DFT results

Y2Au4Zn5 (space group Fmmm) | DFT-r2SCAN | plasma energy: 2.79 eV | square root of the mean-square Fermi velocity: 4.58 ×10⁵ m/s | ρλ: 31.9 ×10⁻¹⁶ Ω m² | ω_p,min: 2.28 eV | largest principal value of ω_p: 3.06 eV | ρ_0λ along the best axis: 25.9 ×10⁻¹⁶ Ω m²